First-principles data

At the rVV10 level, a sheet of WTe2 [R3m] (1 layer) shows a cleavage energy of 0.4 J/m². According to PBE+D3(BJ), a nanosheet of BiSbSeTe2 [R3m] (2 layers) has a cleavage energy of 0.4 J/m².